First-principles data

| compound | system | functional | remark | base-10 logarithm of the equilibrium fractional coverage of the intact adsorbate at 250 °C, without reactions |
|---|---|---|---|---|
| dried amorphous SiO2, with strained, exposed Si and 1.4 free OH per nm² | MoCl5 adsorbed, 1.45 nm² cell, gas at 10 Pa | transition-state theory on optB88-vdW//r²SCAN+rVV10 | not checked against measurements; one patch of a glass that a learned potential made; the slab has a lower form | -5.3 |